First-principles data

| Compound | Space group | System | Functional | Remark | Result |
|---|---|---|---|---|---|
| CaZnIn | P31m | Ga substituting for Zn, 1 in 9 | HSE06 hybrid DFT | doubtful: it includes the strain energy of another functional's geometry | substitution energy -0.32 eV |
| Mg3CdZn4S8 | Cm, #8 | Sb on the Mg site (Sb_Mg) (site 2 of 3), 1 of 6 replaced | rev-vdW-DF2 | doubtful: the moment doesn't fit the electron count, so bands are partly filled on this k-mesh | net spin moment of the cell 0.778 μB; largest spin moment on one atom 0.217 μB |